First-principles data

Formula	Symmetry	Case	Method	Remark	Result	measured
Nb14WMn	P4/mmm	-	TASK	-	near-Fermi-level density of states (DOS, window half-width ≈ 0.4 eV) 1.108 states/eV per atom	-
BaPb3O4	Pm	-	HSE06+D3	-	direction-averaged hole mass mh (harmonic mean) 0.931 m0	-
W4Mo	I4/m	Pb substituting for Mo, 1 in 5	r2SCAN	-	substitutional energy 3.35 eV	-
ordered BeSe0.5Te0.5	I-42d	(110)-oriented surface, 11.4 Å film	WC	-	electron affinity 1.93 eV	-
LaRhCuZn	R3m	(11-20)-oriented surface, 6.4 Å film	r2SCAN	-	workfunction 3.50 eV	-
Y5AgCu2	I4/mcm	neutral interstitial Cu (Cu(i)), 32-atom cell	LDA	-	near-Fermi-level density of states (DOS, window half-width ≈ 0.4 eV) 1.169 states/eV per atom	-
ordered SnS0.25Se0.5Te0.25	P4mm	-	PET-OMat-S (machine-learned potential)	-	V/N 28.9 A^3/atom	-
Ru5NiAl6	P4/mmm	substitutional Fe on the Ru site (Fe(Ru)) (site 3 of 3), 1 in 20	PBEsol	doubtful	total spin moment ms of the cell 1.388 Bohr magnetons	-
Nb3VGa2C2	P3m1	(11-20)-oriented surface, 4.6 Å film	r2SCAN	-	average nearest-neighbour interatomic distance 2.200 angstrom; height difference between the highest and lowest nuclei in the film 3.055 angstrom; shortest interatomic contact 1.950 angstrom	-
Ge3O4	-	slab model of the (010) surface, about 12 Å thick	HISS	-	computed lowest direct bandgap 2.897 eV	-
Hf2TaSe6	-	nanosheet	PBEsol	-	workfunction 4.91 eV	-
NdCo2B2	I4/mmm	-	PBEsol+U	-	magnetization M 0.61 Bohr magnetons per atom	saturation moment per atom 0.252 μB
Sr2ZnPAs	Cmc21	(110)-oriented surface, 12.2 Å film	HISS	-	computed lowest direct bandgap 1.429 eV	-
AgBi2S3F	P21/m	(010)-oriented surface, 5.9 Å film	r2SCAN	-	average nearest-neighbour interatomic distance 2.433 angstrom; height difference between the highest and lowest nuclei in the film 4.425 angstrom; shortest interatomic contact 2.125 angstrom	-
HfPtPd2	I4/mmm	(100) surface, 5.9 Å film	r2SCAN	-	surface energy σ 2.15 J/m^2	-
VTlF2	R-3m	-	CHGNet 0.3.0 (machine-learned potential)	-	VRH shear modulus G 7.47 GPa; Hill-averaged Young's modulus 20.24 GPa; second-order elastic constant C11 87.27 GPa; second-order elastic constant C12 36.59 GPa; second-order elastic constant C13 9.74 GPa; second-order elastic constant C33 13.36 GPa	-